Simulation summary

Task: estimate the ωB97M-V/C-PCM//B3LYP-D4 result for the breaking of the Ga-N bond in a cluster model of GaN, Ga(OH)2(H2O)-NH2, on reaction with HCl in the aqueous phase (microsolvated by 3 additional H2O, c(preassociated etchant) = 1 mol/L, entering ligand first adds to the metal center) (remark: this method missed its lab check; includes the metal's uptake of water; the metal may hold too few waters).
Answer: G(reactant complex) − G(separated reactants) at 25 °C -25.0 kJ/mol, ΔG‡(TS1) vs. separated reactants (Ga–Cl formation, 25 °C) -26.5 kJ/mol, relative Gibbs energy ΔG of the intermediate (bond uncleaved, incoming non-water group bound to the metal, 25 °C, separated reactants as zero) -42.9 kJ/mol, Gibbs free energy change ΔG on going from the separated reactants to the second TS (Ga–N scission) at 25 °C -7.5 kJ/mol and relative Gibbs energy of the post-reaction complex (25 °C, separated reactants as zero) -55.4 kJ/mol

Task: estimate the ωB97M-V/C-PCM//B3LYP-D4 result for the breaking of the Si-O bond in a cluster model of SiO2, Si(OSiH3)2(OH)-OSiH3, on reaction with NH3 in the aqueous phase (3 added explicit waters, c(etchant) = 1 mol/L, along the associative path) (remark: this method missed its lab check).
Answer: G(reactant complex) − G(separated reactants) at 25 °C 16.5 kJ/mol, ΔG‡(TS1) vs. separated reactants (Si–N formation, 25 °C) 58.5 kJ/mol, relative free energy ΔG of the adduct IM1 at 25 °C (separated reactants taken as zero) 50.8 kJ/mol, Gibbs energy at 25 °C of the second transition state, where the silicon–oxygen bond forms, referenced to infinitely separated reactants 87.6 kJ/mol, ΔG of the second intermediate vs. separated reactants (adduct, 25 °C) 83.6 kJ/mol and Gibbs free energy of TS3 (2 H transfers) relative to the separated reactants at 25 °C 114.2 kJ/mol

Task: estimate the ωB97M-V/C-PCM//B3LYP-D4 result for the aqueous cleavage of the Si-O bond of Si(OH)2-O in the ring Si(OH)2O(Si(OH)2O)2 (a cluster model of strained SiO2) by water (helped by H3PO4) (3 further explicit waters, etchant at 1 mol/L, associative path) (remark: this method missed its lab check).
Answer: G(reactant complex) − G(separated reactants) at 25 °C 20.5 kJ/mol, ΔG‡(TS1) vs. separated reactants (Si–O formation, 25 °C) 36.3 kJ/mol, Gibbs free energy of the intermediate (adduct) relative to the separated reactants at 25 °C 38.0 kJ/mol, relative Gibbs energy of TS2 at 25 °C (Si-O cleavage and 3 H transfers, separated reactants set to zero) 75.1 kJ/mol and relative Gibbs energy of the post-reaction complex (25 °C, separated reactants as zero) 35.2 kJ/mol

Q: What does ωB97M-V/C-PCM//B3LYP-D4 give for Si-O scission by F⁻ (aqueous, HSQ cluster model SiH(OSiH3)2-OSiH3) (3 added explicit waters, c(etchant) = 1 mol/L, along the associative path) (remark: this method missed its lab check)?
A: The G(reactant complex) − G(separated reactants) at 25 °C is 45.1 kJ/mol, the Gibbs free energy of the intermediate (adduct) relative to the separated reactants at 25 °C is 24.3 kJ/mol, the Gibbs free energy change ΔG on going from the separated reactants to the second TS (Si–O scission) at 25 °C is 66.5 kJ/mol and the relative Gibbs energy of the post-reaction complex (25 °C, separated reactants as zero) is 32.0 kJ/mol.